First-principles data

PtNiGe2 (P21/m) by r2SCAN+rVV10 → near-Fermi-level density of states (DOS, window half-width ≈ 0.4 eV) 0.328 states/eV per atom